| Formula | Space group | Method | Total magnetic moment per atom [μB per atom] |
|---|---|---|---|
| ThCeO4 | R-3m | r²SCAN+rVV10 | 0.00 |
| Hg2SeS | P-4m2 | r²SCAN+rVV10 | 0.00 |